At the r²SCAN level, Cl substituting for Si at the coincidence interface of Si-terminated NiSi2(111) with Ti-terminated TiN(111) (most energetically favourable site, 1 impurity atom per 0.88 nm², cell matching 7:12, misorientation 10.9°, strain on TiN -2.8%/-2.8%) (remark: an idealized interface, with no sites tried inside the TiN) shows a V_Vor(Cl solute) of 14.9 Å^3.